Calculated properties

A Zr atom occupying a Ta lattice site (site 3 of 4) in WTa2HfC4 (R3m) (x_Zr = 25%) was studied in SG4, where its near-Fermi-level density of states (DOS, window half-width ≈ 0.4 eV) equals 0.296 states/eV per atom.
A neutral Sc vacancy in CuAgScY (P4mm) (cell size N_atoms = 32) was studied in DFT-LDA, where its near-Fermi-level density of states (DOS, window half-width ≈ 0.4 eV) equals 0.838 states/eV per atom.
Within r²SCAN+D3(BJ)+SOC, a neutral Pd vacancy (next to 4 Al and 8 Pt) in AlPd3Pt4 (I4/mmm) (cell size N_atoms = 32) is found to have a near-Fermi-level density of states (DOS, window half-width ≈ 0.4 eV) of 0.922 states/eV per atom.
Within r2SCAN meta-GGA, a S atom occupying a Se lattice site (site 1 of 3) in BiLa6Se5 (C2/m) (sublattice concentration 1/15) is found to have a near-Fermi-level density of states (DOS, window half-width ≈ 0.4 eV) of 0.556 states/eV per atom.
Ni2Ir8V (P-1) was studied in HSE12, where its near-Fermi-level density of states (DOS, window half-width ≈ 0.4 eV) equals 0.608 states/eV per atom.
PtFe3N (Pm-3m) was studied in DFT-LDA, where its near-Fermi-level density of states (DOS, window half-width ≈ 0.4 eV) equals 1.082 states/eV per atom, its spin polarization near the Fermi level equals -25.82 % and its largest local spin magnetic moment μ_spin equals 2.146 μB.
Within DFT (PBEsol), a neutral Pd vacancy in Rh2PdSe4 (I4_1/amd) (cell size N_atoms = 28) is found to have a near-Fermi-level density of states (DOS, window half-width ≈ 0.4 eV) of 0.534 states/eV per atom.
Within HSE06 hybrid DFT, Sc8ZrN6 (R-3) is found to have a near-Fermi-level density of states (DOS, window half-width ≈ 0.4 eV) of 0.264 states/eV per atom.
Within DFT-LDA, a Sb atom occupying a Se lattice site (3-fold site) in MnTi4Se8 (R-3m) (sublattice concentration 1/16) is found to have a near-Fermi-level density of states (DOS, window half-width ≈ 0.4 eV) of 0.554 states/eV per atom, a spin polarization near the Fermi level of -0.70 %, a total magnetization of the cell of 8.894 μB and a largest local spin magnetic moment μ_spin of 4.305 μB.
A Sn atom occupying a Ge lattice site (6-fold site) in Rh6ZrGe4 (P-6m2) (x_Sn = 25%) was studied in HSE06 hybrid DFT, where its near-Fermi-level density of states (DOS, window half-width ≈ 0.4 eV) equals 0.291 states/eV per atom.
Within r2SCAN meta-GGA, a neutral Sc interstitial in Sc6InS4 (P21/m) (44-atom cell) is found to have a near-Fermi-level density of states (DOS, window half-width ≈ 0.4 eV) of 0.579 states/eV per atom.
A H atom occupying an O lattice site (next to 1 Cu) in CuCa2O3 (Immm) (x_H = 6.67%) was studied in HISS (remark: doubtful: the cell isn't fully relaxed), where its near-Fermi-level density of states (DOS, window half-width ≈ 0.4 eV) equals 0.079 states/eV per atom.